Computed values

Task: estimate the r²SCAN+rVV10 with HSE06 band edges result for an iron dopant on an antimony site (Fe_Sb) in Ba2GeSb4S10 (P4_2/mbc, #135) (site multiplicity 8, Wyckoff letter h, frac. coords 0.04 0.84 0).
Answer: transition level ε(+1/0) measured from the VBM 0.02 eV, transition level ε(+1/0) measured down from the CBM 1.84 eV, transition level ε(0/−1) measured from the VBM 1.03 eV, transition level ε(0/−1) measured down from the CBM 0.82 eV, transition level ε(−1/−3) measured from the VBM 1.50 eV and transition level ε(−1/−3) measured down from the CBM 0.36 eV

Q: What does r2SCAN give for the (010) surface of Cu2GeS3 (Imm2) (ending in CuS over GeS)?
A: The Δz of surface Cu (positive away from the slab center) is -0.52 angstrom and the Δz of surface S (positive away from the slab center) is 0.05 angstrom.

Task: estimate the r2SCAN result for the LiSr2Al(CN2)4 (110) surface (C2/c, #15) (N termination above LiSrC, from the bulk band edges).
Answer: conduction band minimum below the vacuum level 1.1 eV

Q: What does r2SCAN give for a neutral zinc-site vacancy (V_Zn) in MgZn2O3 (Cc, #9) (4a site (0.0, 0.25, 0.5), Zn-rich conditions)?
A: The formation enthalpy is 6.5 eV.

Task: estimate the r²SCAN+U result for the (0001) surface of MnSiF6 (R-3) (ending in half a plane of Mn over 3 F).
Answer: unoccupied surface-state position below the conduction band edge 0.17 eV and mean in-plane tensile surface stress -0.5 N/m

Task: estimate the r²SCAN+rVV10 result for the ordered AgIn0.5Ga0.5TeSe (110) surface (C2, #5) (Se termination above Ga, from the bulk band edges).
Answer: conduction band minimum below the vacuum level 4.9 eV

Q: What does r2SCAN give for the (010) surface of Sc5SiO5 (C2/m) (ending in Sc5SiO5 over Sc5SiO5)?
A: The Δz of surface O (positive away from the slab center) is -0.25 angstrom and the Δz of surface Si (positive away from the slab center) is 0.52 angstrom.

Task: estimate the r2SCAN result for the Nb2Zn3Al (0001) surface (R-3m, #166) (Nb termination above Al).
Answer: work function Φ 4.1 eV

Q: What does r²SCAN with HSE06 band edges give for an aluminum dopant on a germanium site (Al_Ge) in Na4GeO4 (sodium orthogermanate) (P-1, #2) (remark: further charges may be stable)?
A: The ZPL (e⁻ capture at q = 0) is 2.06 eV, the relaxation energy E_rel (electron capture, initial charge 0) is 1.10 eV, the mean phonon energy ħω for electron capture at q = 0 is 57 meV, the HR factor S, lower limit (e⁻ capture, charge state 0) is 19.2, the classical ΔE_b for nonradiative electron capture at charge 0 is 0.21 eV and the luminescence band maximum for radiative capture of an electron by the defect with charge 0 is 0.96 eV.

Q: What does r²SCAN+U give for the rhombohedral perovskite lanthanum chromite (11-20) surface (2 O termination above O)?
A: The atom-projected moment m of the Cr atoms closest to the surface is 2.27 μ_B.

Task: estimate the r²SCAN+U result for the wolframite-type manganese molybdate (001) surface (O termination above O and MnMo).
Answer: atom-projected moment m of the Mn atoms closest to the surface 4.08 μ_B

Task: estimate the HSE06 result for the Na3InCl6 (10-11) surface (P-31c, #163) (Cl termination above Na, from the bulk band edges).
Answer: conduction band minimum below the vacuum level 2.8 eV

Q: What does r²SCAN+U give for the Sr2MnMoO6 (101) surface (I4/m, #87) (half a layer of Mn termination above O, from the bulk band edges)?
A: The conduction band minimum below the vacuum level is 2.4 eV.

Q: What does r²SCAN with HSE06 band edges give for a nickel dopant on a lithium site (Ni_Li) in Li7TaO6 (R3, #146) (Wyckoff site 9b, x = 0.02, y = 0.73, z = 0.56, growth conditions minimizing the defect formation energy)?
A: The midgap formation energy is 1.53 eV.

Q: What does HSE06 give for the ordered CuIn0.5Ga0.5Te2 (110) surface (I-4, #82) (Te termination above CuGa, from the bulk band edges)?
A: The conduction band minimum below the vacuum level is 4.0 eV.

Task: estimate the r2SCAN result for SrRuO4 (I4_1/a, #88).
Answer: magnetization M 0.0 Bohr magnetons per atom

Q: What does r²SCAN with HSE06 band edges give for a germanium interstitial (Ge_i) in half-Heusler LiAlGe (growth conditions most conducive to defect formation) (remark: further charges may be stable)?
A: The midgap formation energy is 3.02 eV.

Task: estimate the r2SCAN result for the Ca2Pd2Al (001) surface (C2/c, #15) (Ca termination above 2 Pd).
Answer: work function Φ 2.6 eV

Task: estimate the HSE06 result for a sulfur interstitial (S_i) in SnS2 (tin disulfide) (Fd-3m, #227) (remark: further charges may be stable).
Answer: transition level ε(+4/+2) measured from the VBM 0.44 eV, transition level ε(+4/+2) measured down from the CBM 1.64 eV, transition level ε(+2/0) measured from the VBM 0.93 eV and transition level ε(+2/0) measured down from the CBM 1.14 eV

Task: estimate the DD-RSH-CAM result for Ag on Bi's site in AgBiSCl2 (Cmcm) (remark: further charges may be stable).
Answer: transition level ε(0/−1) measured from the VBM 0.00 eV, transition level ε(0/−1) measured down from the CBM 2.52 eV, transition level ε(−1/−2) measured from the VBM 0.03 eV and transition level ε(−1/−2) measured down from the CBM 2.49 eV

Q: What does r2SCAN give for Cu at infinite dilution in θ-tantalum nitride (remark: it replaces Ta)?
A: The enthalpy of solution at saturation is 2.68 eV and the solute misfit volume is -1.8 Å³ per solute atom.

Task: estimate the r²SCAN+rVV10 result for the MnPtS4 (100) surface (C2/m, #12) (2 S termination above MnPt, from the bulk band edges).
Answer: valence band maximum below the vacuum level 6.0 eV

Task: estimate the r²SCAN+rVV10 result for the ordered ZnTe0.5Se0.5 (100) surface (P-4m2, #115) (ZnSe termination above ZnTe, from the bulk band edges).
Answer: valence band maximum below the vacuum level 5.5 eV

Task: estimate the HSE06 result for hydrogen at an interstitial site (H_i) in Ba2Bi2O7 (Imma, #74).
Answer: transition level ε(+1/0) measured from the VBM 1.42 eV and transition level ε(+1/0) measured down from the CBM 0.01 eV